First-principles data

r²SCAN gives the scandium osmium silicide ScOsSi [Pnma] a net spin moment of 0.0 μ_B/atom.
HSE gives Pb3Bi(PO4)3 [Cc] a net spin moment of 0.0 μ_B/atom.